Computed values

## TeS2 in R-3m, rhombohedral
HSE06+D3 results
calculated smallest direct gap: 0.79 eV
calculated fundamental gap including spin–orbit effects: 0.62 eV
density: 4.52 g cm⁻³
signed distance to the hull of all other phases (positive above): 140 meV atom⁻¹

## TiWO5 in C2/m
HSE06 results
calculated smallest direct gap: 3.70 eV